Calculated properties

RPBE gives Cl2/Pd(111), clean surface (coverage 0.95 per nm², reacted: split into 2 × Cl (on Pd), 1 Cl-Cl bond opened) (remark: the same calculation in r2SCAN+rVV10 missed its lab check) an energy of reactive adsorption from the gas phase, negative for exothermic adsorption of -2.78 eV. ωB97M-V//r2SCAN+rVV10 predicts that SiHCl3 adsorbed on bare InP(110) (coverage 0.68 per nm², reacted: split into SiHCl2 (on P) and Cl (on In), 1 Si-Cl bond opened) (remark: the same calculation in r2SCAN+rVV10 missed its lab check; other products may be lower) has an energy of reactive adsorption from the gas phase, negative for exothermic adsorption of -1.53 eV. rev-vdW-DF2//r2SCAN+rVV10 predicts that atomic N adsorbed on GaN(10-10), with one NH2 on each top Ga and one H on each top N (coverage 1.01 per nm², reacted: N2H2 (with NH2 from the surface, on Ga)) (remark: not checked against measurements; other products may be lower) has an energy of reactive adsorption from the gas phase, negative for exothermic adsorption of -2.94 eV. r2SCAN+rVV10 gives HBr adsorbate on a clean amorphous HfO2 substrate (coverage 0.84 per nm², reacted: split into Br (on Hf) and H (on O), 1 Br-H bond opened) (remark: not checked against measurements; one small patch, and a learned potential made the glass; other products may be lower) an energy of reactive adsorption from the gas phase, negative for exothermic adsorption of -2.77 eV. HSE06-D3//r2SCAN+rVV10 predicts that CoCp2 adsorbed on bare β-Ga2O3(010) (coverage 0.73 per nm², reacted: split into CoC5H5 (on O) and C5H5 (on Ga), 5 Co-C bonds opened) (remark: not checked against measurements; the surface is metastable, as it has a lower form; other products may be lower) has an energy of reactive adsorption from the gas phase, negative for exothermic adsorption of -2.44 eV. HSE06-D3//r2SCAN+rVV10 gives Zr(NMe2)4 adsorbed on Ge(100)-(2×1), with one OH and one H on each dimer, and every OH on the same side of the row (coverage 0.78 per nm², reacted: ZrC8H25N4 (with H from the surface, on O)) (remark: not checked against measurements; other products may be lower) an energy of reactive adsorption from the gas phase, negative for exothermic adsorption of -2.73 eV. HSE06-D3//r2SCAN+rVV10 gives CF2 on clean anatase TiO2(001) (coverage 0.78 per nm², reacted: split into CF (on O and Ti) and F (on Ti), 1 C-F bond opened) (remark: not checked against measurements; the real surface's reconstruction is left out; the surface is metastable, as it has a lower form; other products may be lower) an energy of reactive adsorption from the gas phase, negative for exothermic adsorption of -3.67 eV. r2SCAN+rVV10 gives SiMe4 adsorbed on fluorinated bixbyite In2O3(111), with 3.4 bridging F per nm² (coverage 0.56 per nm², reacted: split into SiC3H9 (on O) and CH3 (on O), 1 Si-C bond opened) (remark: not checked against measurements; electrons probably enter the slab's conduction band, so it's sensitive to the cell and method; other products may be lower) an energy of reactive adsorption from the gas phase, negative for exothermic adsorption of -0.16 eV. rev-vdW-DF2//r2SCAN+rVV10 predicts that OH adsorbed on β-Si3N4(0001) with 6.0 Cl and 6.0 NH per nm² (coverage 0.67 per nm², reacted: its O on 1 Si, Cl came loose from the slab, and in the surface 1 Si-Cl bond opened) (remark: not checked against measurements; other products may be lower) has an energy of reactive adsorption from the gas phase, negative for exothermic adsorption of -1.81 eV. ωB97M-V//r2SCAN+rVV10 predicts that WF6 on GaAs(110) with every top Ga capped by one OH and every top As capped by one H (coverage 0.74 per nm², reacted: WOF6 (with O from the surface, on Ga)) (remark: not checked against measurements; the surface is metastable, as it has a lower form; other products may be lower) has an energy of reactive adsorption from the gas phase, negative for exothermic adsorption of -1.55 eV. r2SCAN+rVV10 predicts that CF2 on the clean SrO-terminated tetragonal SrTiO3(001) surface (coverage 0.83 per nm², reacted: split into CO (with O from the surface, on Sr), F (on Sr and Ti) and F (on Sr), 2 C-F bonds opened) (remark: not checked against measurements; the real surface's reconstruction is left out; other products may be lower) has an energy of reactive adsorption from the gas phase, negative for exothermic adsorption of -4.96 eV. vdW-DF2 gives SiH2I2 adsorbed on bare TiN(111), ending in Ti (coverage 1.08 per nm², reacted: split into SiH (on Ti), H (on Ti) and 2 × I (on Ti), 1 Si-H and 2 I-Si bonds opened) (remark: the same calculation in r2SCAN+rVV10 missed its lab check) an energy of reactive adsorption from the gas phase, negative for exothermic adsorption of -7.13 eV. vdW-DF2 predicts that NH2 adsorbed on bare WC(0001), ending in W (coverage 1.14 per nm², reacted: split into NH (on W) and H (on W), 1 N-H bond opened) (remark: the same calculation in r2SCAN+rVV10 missed its lab check; other products may be lower) has an energy of reactive adsorption from the gas phase, negative for exothermic adsorption of -4.73 eV. ωB97M-V//r2SCAN+rVV10 gives ZnEt2 adsorbed on fluorinated α-Al2O3(0001), with 5.1 terminal F and 5.1 bridging F per nm² (coverage 0.73 per nm², reacted: split into ZnC2H5 (on F) and C2H5 (on Al), 1 Zn-C bond opened) (remark: not checked against measurements; other products may be lower) an energy of reactive adsorption from the gas phase, negative for exothermic adsorption of -1.49 eV. RPBE-D3//r2SCAN+rVV10 gives atomic N adsorbed on hydroxylated MgO(111), with 13.1 bridging OH per nm² (coverage 1.09 per nm², reacted: NH (with H from the surface, on O)) (remark: not checked against measurements; other products may be lower) an energy of reactive adsorption from the gas phase, negative for exothermic adsorption of -2.35 eV. rev-vdW-DF2 predicts that SiH2Cl2 on an initially clean (100) surface of ZrN (coverage 0.73 per nm², reacted: split into SiH2Cl (on Zr) and Cl (on Zr), 1 Si-Cl bond opened) (remark: the same calculation in r2SCAN+rVV10 missed its lab check; other products may be lower) has an energy of reactive adsorption from the gas phase, negative for exothermic adsorption of -2.81 eV.